{"compound": "O vacancy near the amorphous La2O3/amorphous SiO2 interface", "system": "d = 4.0 Å from interface 2 into a-La2O3, local coordination 4 × La", "method": "r²SCAN", "remark": "one site in one model; a metastable level in HSE06; the defect moves or rebonds away from this site; not converged with the cell's size; a lower structure may be missing; the same calculation in HSE06 missed its lab check", "thermodynamic charge-state transition energy (+2/+1) measured from the valence band top of amorphous La2O3 [eV]": 2.47}